When Hf₄ZrTa₅Si₆ (P3) (+3.6% biaxial strain in the (0001) plane, other dimensions held) is calculated with DFT (PBEsol), the DOS near EF (about ±0.4 eV) is 0.648 states/eV per atom, the strain energy is 55.87 meV/atom and the mean in-plane stress σ∥ (positive = tensile) is 13.54 GPa.